Simulation summary

rev-vdW-DF2 gives the reaction SiH3Cl* → SiH3* + Cl* on Si-terminated Mo3Si(110) precovered with 8.9 Cl per nm² (surface cell area 1.35 nm²) (remark: this method missed its lab check on clean surfaces' barriers; the saddle has no imaginary mode on a rigid slab; the layer rearranges into a higher form than its reference, and a lower one may exist; DFT didn't follow the whole path) an activation barrier from the adsorbed reactant of 2.66 eV and an energy of the transition state relative to the gas-phase reactant of 2.42 eV.
r2SCAN+rVV10//rev-vdW-DF2 gives P(CH3)2* → PCH3* + CH3* on the Al/Cu-terminated θ-CuAl2(101) surface (remark: the same calculation in rev-vdW-DF2 missed its lab check; the surface itself rearranges) an activation barrier from the adsorbed reactant of 1.66 eV.
rev-vdW-DF2 predicts that the reaction N2H4* → NH2NH* + H* on Mo(110) precovered with 6.2 I per nm² (1.12 nm² cell) (remark: this method missed its lab check on clean surfaces' barriers) has an activation barrier from the adsorbed reactant of 0.76 eV, a reverse activation barrier from the separately adsorbed products of 1.75 eV and an energy of the transition state less that on the clean surface, both relative to the gas of 0.79 eV.
rev-vdW-DF2 gives the reaction TiCpCl3* → TiCpCl2* + Cl* on Si-terminated C54-TiSi2(111) precovered with 7.3 CH3 per nm² (1.36 nm² cell) (remark: this method missed its lab check on clean surfaces' barriers; the surface itself rearranges; the layer rearranges into a lower form than its reference; the barrier may be too high, as the path starts above the reactants' lowest state; counts from the reactant's rearranged layer; the top may be too high, as its layer is in a higher form than the reactant's; may include a further rebuilding of the surface) an activation barrier from the adsorbed reactant of 1.17 eV.
rev-vdW-DF2 predicts that the reaction Co(CH2CHCH2)(CO)3* → Co(CH2CHCH)(CO)3* + H* on Co/Si-terminated CoSi(100) precovered with 2.6 CH2CHCH2 per nm² (1.56 nm² cell) (remark: this method missed its lab check on clean surfaces' barriers) has an activation barrier from the adsorbed reactant of 0.67 eV and an energy of the transition state less that on the clean surface, both relative to the gas of 0.57 eV.
r2SCAN+rVV10//rev-vdW-DF2 predicts that the MoCl4–O bond-breaking step MoOCl4* → MoCl4* + O* on Si-terminated t-MoSi2(112) with 3.2 N(CH3)2 nm⁻² preadsorbed (surface cell area 1.24 nm²) (remark: the same calculation in rev-vdW-DF2 missed its lab check on clean surfaces' barriers; only an estimate, as no saddle converged) has an activation barrier from the adsorbed reactant of 0.31 eV and an energy of the transition state relative to the gas-phase reactant of -2.87 eV.
r2SCAN+rVV10//rev-vdW-DF2 gives the reaction Ru(EtCp)2* → Ru(EtCp)* + (EtCp)* on Ru(10-15) (remark: the same calculation in rev-vdW-DF2 missed its lab check; an adsorbate's ring lies on the surface, and has nearly left its metal) an activation barrier from the adsorbed reactant of 0.08 eV.
r2SCAN+rVV10//rev-vdW-DF2 gives H atom transfer from adsorbed CH3CH2CH3 to the Al-terminated Ni2Al3(10-11) surface, leaving CH3CH2CH2* (remark: the same calculation in rev-vdW-DF2 missed its lab check) an activation barrier from the adsorbed reactant of 1.15 eV and an energy of the transition state relative to the gas-phase reactant of 0.85 eV.
rev-vdW-DF2 predicts that the reaction SiH3CH3* → CH3* + SiH3* on Si-terminated CoSi2(111) precovered with 1.3 iPr-amd per nm² (1.49 nm² cell, iPr-amd: N,N'-diisopropylacetamidinate) (remark: this method missed its lab check on clean surfaces' barriers) has an activation barrier from the adsorbed reactant of 1.78 eV, a reverse activation barrier from the separately adsorbed products of 2.27 eV and an energy of the transition state relative to the gas-phase reactant of 1.51 eV.
RPBE//rev-vdW-DF2 predicts that the reaction Cu(CH3)* → Cu* + CH3* on Al/Cu-terminated η2-CuAl(001) (axes b < c < a) has an activation barrier from the adsorbed reactant of 0.60 eV.
rev-vdW-DF2 predicts that the surface reaction CH3C(CH)NCHCH(a) → CH3CCH(a) + CHCHN(a) on NiSi(010) terminated by both Ni and Si atoms (cell with b < a < c) (remark: this method missed its lab check) has an activation barrier from the adsorbed reactant of 1.17 eV.
r2SCAN+rVV10//rev-vdW-DF2 gives the reaction SiF3N(CH3)2* → SiF2N(CH3)2* + F* on Si-terminated ZrSi2(021) (axes c < a < b) (remark: the same calculation in rev-vdW-DF2 missed its lab check) an activation barrier from the adsorbed reactant of 0.42 eV and an energy of the transition state relative to the gas-phase reactant of -0.12 eV.